First-principles data

Formula, Space group, System, Theory, Remark, Result
CrNbO₄ (chromium niobium oxide), #119, "(100) surface plane, 7.7 Å thick", DFT-LDA, -, net spin moment 0.5 μB per atom
ilmenite NaBiO₃, #148, "Mg substitutional on Na, 1 in every 6 substituted", LAK, doubtful: it includes the strain energy of another functional's geometry, energy of substitution -2.2 eV